First-principles data

Task: estimate the optB88-vdW//r2SCAN+rVV10 result for the reaction Hf(NEtMe)4 → C12H31HfN4* + H* (by C-H scission; Hf(NEtMe)4 = tetrakis(ethylmethylamido)hafnium) at a full inhibitor layer of aniline (bound by aniline → C6H6N* + ½ H2; 2.7 per nm²) on clean W(110) (surface cell area 1.48 nm²) (remark: not checked against measurements; a product has no bond to the surface, and might desorb).
Answer: reaction energy from the separated reactants to the adsorbed products -0.48 eV

Task: estimate the transition-state theory on rev-vdW-DF2//r2SCAN+rVV10 result for the reaction Ru(EtCp)(NC4H4) → C11H12NRu* + H* (by C-H scission; Ru(EtCp)(NC4H4) = (ethylcyclopentadienyl)(pyrrolyl)ruthenium) at a full inhibitor layer of aniline (bound by aniline → C6H6N* + ½ H2; 5.4 per nm²), less one molecule per cell, on clean Cu(111) (1.48 nm² supercell, gas pressure 10 Pa) (remark: not checked against measurements; assumes that the H is carried off; the top may be a constrained point on the way into the layer; with estimated vibrations).
Answer: lg(r_net / s⁻¹) per site, competing pathways excluded, T = 150 °C -22.7, lg(r_net / s⁻¹) per site, competing pathways excluded, T = 250 °C -18.5 and lg(r_net / s⁻¹) per site, competing pathways excluded, T = 350 °C -15.6

Q: What does transition-state theory on r2SCAN+rVV10 give for the reaction Ir(acac)3 → C15H20IrO6* + H* (by C-H scission; Ir(acac)3 = tris(acetylacetonato)iridium) at a full inhibitor layer of (dimethylamino)trimethylsilane (bound by SiMe3(NMe2) → SiC5H14N* + ½ H2; 1.9 per nm²), less one molecule per cell, on clean Ru(0001) (1.57 nm² supercell, gas pressure 10 Pa) (remark: not checked against measurements; with estimated vibrations)?
A: The Ea(from adsorbed state, 250 °C) in the Arrhenius rate law is 0.04 eV, the log₁₀ of the Arrhenius prefactor for the surface reaction starting from the adsorbed state, in s⁻¹, at 250 °C is 13.1, the decadic logarithm of the rate coefficient in s⁻¹ for reaction out of the adsorbed state at 250 °C is 12.7, the log10 of the back-reaction rate constant in s⁻¹ at 250 °C is 9.4 and the base-10 logarithm of the reactive sticking coefficient, 250 °C is 0.0.

Q: What does rev-vdW-DF2//r2SCAN+rVV10 give for the reaction RuO4 → RuO4* (with its Ru=O added across a bond of the surface's Si, which opens) on OCH3-terminated α-cristobalite SiO2(101) (4.9 OCH3/nm²) (surface cell area 1.63 nm²) (remark: not checked against measurements; the product is barely a minimum)?
A: The reaction energy from the separated reactants to the adsorbed products is 1.63 eV.

Q: What does optB88-vdW//r2SCAN+rVV10 give for the reaction CoCp(CO)2 → C7H4CoO2* + H* (by C-H scission; CoCp(CO)2 = dicarbonyl(cyclopentadienyl)cobalt) on bare Mo(110) (1.12 nm² cell) (remark: not checked against measurements)?
A: The reaction energy from the separated reactants to the adsorbed products is -4.11 eV.

Q: What does transition-state theory on ωB97M-V//r2SCAN+rVV10 give for the reaction O-H* + HfCl4 → O-HfCl3* + HCl at a full inhibitor layer of 1,2,4-triazole (bound by triazole + OH* → C2H2N3* + H2O; 4.2 per nm²) on amorphous HfO2 with 6.7 OH per nm² (1.19 nm² cell, gas at 10 Pa) (remark: not checked against measurements; from a constrained structure, not a true saddle; one patch of a glass that a learned potential made; with estimated vibrations)?
A: The lg(r_net / s⁻¹) per site, competing pathways excluded, T = 150 °C is -20.5, the lg(r_net / s⁻¹) per site, competing pathways excluded, T = 250 °C is -14.3 and the lg(r_net / s⁻¹) per site, competing pathways excluded, T = 350 °C is -11.7.

Q: What does transition-state theory on rev-vdW-DF2//r2SCAN+rVV10 give for the reaction RuO4 → RuO3* + O* at a full inhibitor layer of 2,2,6,6-tetramethyl-3,5-heptanedione (enol) (bound by Hthd → C11H19O2* + ½ H2; 1.7 per nm²), less one molecule per cell, on pristine (100) surface of TiN (1.78 nm² supercell, gas pressure 10 Pa) (remark: not checked against measurements; from a constrained structure, not a true saddle; its electronic state is in doubt; other bonds change too; with estimated vibrations)?
A: The log10 of the back-reaction rate constant in s⁻¹ at 250 °C is -1.5 and the base-10 logarithm of the reactive sticking coefficient, 250 °C is 0.0.

Q: What does transition-state theory on HSE06-D3(BJ)//r2SCAN+rVV10 give for H2 adsorbed on amorphous Si3N4 with 4.3 NH2 and 4.3 NH per nm², carrying the product of N-H* + Ru(acac)3 → N-Ru(acac)2* + Hacac (surface cell area 2.33 nm²) (remark: not checked against measurements; one patch of a glass that a learned potential made; the slab has a lower form)?
A: The Arrhenius activation energy Ea,des for desorption of the intact molecule, T = 250 °C is 0.01 eV, the common logarithm of k_des in s⁻¹ for the molecularly adsorbed species leaving intact at 150 °C is 12.6, the common logarithm of k_des in s⁻¹ for the molecularly adsorbed species leaving intact at 250 °C is 12.7, the common logarithm of k_des in s⁻¹ for the molecularly adsorbed species leaving intact at 350 °C is 12.7 and the common logarithm of k_des in s⁻¹ for the molecularly adsorbed species leaving intact at 450 °C is 12.7.